Computed values

one Se atom on free-standing monolayer 1H-MoS2 with two S vacancies, one in each face and as close as they can be, where it lands / HSE06-D3(BJ) on r2SCAN+rVV10 geometries / calculated E_g at Γ (79-atom periodic sheet) 1.70 eV